Simulation summary

intermetallic YSn3 (space group Pm-3m), (111) surface plane, film thickness 5.3 Å | r2SCAN | work function: 3.86 eV